1. interface of β-(Al<sub>x</sub>Ga<sub>1−x</sub>)<sub>2</sub>O<sub>3</sub> (x = 0.125) with β-(In<sub>x</sub>Ga<sub>1−x</sub>)<sub>2</sub>O<sub>3</sub> (x = 0.125) on β-Al<sub>0.5</sub>Ga<sub>1.5</sub>O<sub>3</sub>(010): a dielectric-dependent hybrid + SOC conduction band lineup (β-In<sub>0.25</sub>Ga<sub>1.75</sub>O<sub>3</sub> measured from β-Al<sub>0.25</sub>Ga<sub>1.75</sub>O<sub>3</sub>) -0.506 eV, calculated E<sub>g</sub>(β-Al<sub>0.25</sub>Ga<sub>1.75</sub>O<sub>3</sub>) 5.378 eV, calculated E<sub>g</sub>(β-In<sub>0.25</sub>Ga<sub>1.75</sub>O<sub>3</sub>) 4.894 eV
2. interface of AlSb with Al<sub>0.625</sub>Ga<sub>0.375</sub>As<sub>0.0625</sub>Sb<sub>0.9375</sub> on AlSb(001): HSE06 + SOC conduction band lineup (Al<sub>0.625</sub>Ga<sub>0.375</sub>As<sub>0.0625</sub>Sb<sub>0.9375</sub> measured from AlSb) -0.076 eV, valence band lineup (AlSb measured from Al<sub>0.625</sub>Ga<sub>0.375</sub>As<sub>0.0625</sub>Sb<sub>0.9375</sub>) -0.192 eV, calculated E<sub>g</sub>(AlSb) 1.543 eV, calculated E<sub>g</sub>(Al<sub>0.625</sub>Ga<sub>0.375</sub>As<sub>0.0625</sub>Sb<sub>0.9375</sub>) 1.275 eV
3. interface of PbSnO<sub>3</sub> with SrHf<sub>x</sub>Ti<sub>1−x</sub>O<sub>3</sub> (x = 0.25) on SrHf<sub>0.25</sub>Ti<sub>0.75</sub>O<sub>3</sub>(001): a dielectric-dependent hybrid + SOC (remark: this method failed a lab check: barrier for electrons) conduction band lineup (SrHf<sub>0.25</sub>Ti<sub>0.75</sub>O<sub>3</sub> measured from PbSnO<sub>3</sub>) -0.093 eV
4. interface of ZnTe with InAs<sub>1−x</sub>P<sub>x</sub> (x = 0.3125) on GaSb(110): HSE06 + SOC (remark: this method failed a lab check: barrier for electrons) conduction band lineup (InAs<sub>0.6875</sub>P<sub>0.3125</sub> measured from ZnTe) -1.496 eV
5. AlAs0.25Sb0.75/Al0.6875Ga0.3125Sb on GaSb(001): HSE06 + SOC conduction band lineup (Al<sub>0.6875</sub>Ga<sub>0.3125</sub>Sb measured from AlAs<sub>0.25</sub>Sb<sub>0.75</sub>) 0.207 eV, valence band lineup (AlAs<sub>0.25</sub>Sb<sub>0.75</sub> measured from Al<sub>0.6875</sub>Ga<sub>0.3125</sub>Sb) -0.252 eV, calculated E<sub>g</sub>(AlAs<sub>0.25</sub>Sb<sub>0.75</sub>) 1.380 eV, calculated E<sub>g</sub>(Al<sub>0.6875</sub>Ga<sub>0.3125</sub>Sb) 1.335 eV
6. In0.0625Al0.625Ga0.3125N/In0.3125Al0.6875N on GaN(0001): HSE06 + SOC conduction band lineup (In<sub>0.3125</sub>Al<sub>0.6875</sub>N measured from In<sub>0.0625</sub>Al<sub>0.625</sub>Ga<sub>0.3125</sub>N) -0.771 eV, calculated E<sub>g</sub>(In<sub>0.0625</sub>Al<sub>0.625</sub>Ga<sub>0.3125</sub>N) 4.174 eV, calculated E<sub>g</sub>(In<sub>0.3125</sub>Al<sub>0.6875</sub>N) 2.908 eV
7. interface of InP with InAs<sub>1−x</sub>P<sub>x</sub> (x = 0.5) on InP(001): HSE06 + SOC conduction band lineup (InAs<sub>0.5</sub>P<sub>0.5</sub> measured from InP) -0.232 eV, valence band lineup (InP measured from InAs<sub>0.5</sub>P<sub>0.5</sub>) -0.318 eV, calculated E<sub>g</sub>(InP) 1.384 eV, calculated E<sub>g</sub>(InAs<sub>0.5</sub>P<sub>0.5</sub>) 0.834 eV
8. interface of GaAs with In<sub>0.3125</sub>Al<sub>0.25</sub>Ga<sub>0.4375</sub>P on GaAs(001): HSE06 + SOC conduction band lineup (In<sub>0.3125</sub>Al<sub>0.25</sub>Ga<sub>0.4375</sub>P measured from GaAs) 0.205 eV, valence band lineup (GaAs measured from In<sub>0.3125</sub>Al<sub>0.25</sub>Ga<sub>0.4375</sub>P) 0.535 eV, calculated E<sub>g</sub>(GaAs) 1.304 eV, calculated E<sub>g</sub>(In<sub>0.3125</sub>Al<sub>0.25</sub>Ga<sub>0.4375</sub>P) 2.044 eV
9. interface of Sr<sub>x</sub>Pb<sub>1−x</sub>SnO<sub>3</sub> (x = 0.5) with Ba<sub>x</sub>Ca<sub>1−x</sub>SnO<sub>3</sub> (x = 0.5) on Sr<sub>0.5</sub>Pb<sub>0.5</sub>SnO<sub>3</sub>(001): a dielectric-dependent hybrid + SOC (remark: this method failed a lab check: barrier for electrons) conduction band lineup (Ba<sub>0.5</sub>Ca<sub>0.5</sub>SnO<sub>3</sub> measured from Sr<sub>0.5</sub>Pb<sub>0.5</sub>SnO<sub>3</sub>) -0.505 eV
10. In0.8125Ga0.1875As/In0.3125Al0.25Ga0.4375As on InP(001): HSE06 + SOC conduction band lineup (In<sub>0.3125</sub>Al<sub>0.25</sub>Ga<sub>0.4375</sub>As measured from In<sub>0.8125</sub>Ga<sub>0.1875</sub>As) 0.442 eV, valence band lineup (In<sub>0.8125</sub>Ga<sub>0.1875</sub>As measured from In<sub>0.3125</sub>Al<sub>0.25</sub>Ga<sub>0.4375</sub>As) 0.151 eV, calculated E<sub>g</sub>(In<sub>0.8125</sub>Ga<sub>0.1875</sub>As) 0.421 eV, calculated E<sub>g</sub>(In<sub>0.3125</sub>Al<sub>0.25</sub>Ga<sub>0.4375</sub>As) 1.014 eV
11. Al0.6875Ga0.3125As/In0.5Al0.5P on GaAs(001): HSE06 + SOC conduction band lineup (In<sub>0.5</sub>Al<sub>0.5</sub>P measured from Al<sub>0.6875</sub>Ga<sub>0.3125</sub>As) -0.151 eV, valence band lineup (Al<sub>0.6875</sub>Ga<sub>0.3125</sub>As measured from In<sub>0.5</sub>Al<sub>0.5</sub>P) 0.396 eV, calculated E<sub>g</sub>(Al<sub>0.6875</sub>Ga<sub>0.3125</sub>As) 1.954 eV, calculated E<sub>g</sub>(In<sub>0.5</sub>Al<sub>0.5</sub>P) 2.199 eV
12. interface of GaSb with Zn<sub>x</sub>Mg<sub>1−x</sub>Te (x = 0.9375) on GaSb(110): HSE06 + SOC (remark: this method failed a lab check: barrier for electrons) conduction band lineup (Zn<sub>0.9375</sub>Mg<sub>0.0625</sub>Te measured from GaSb) 0.548 eV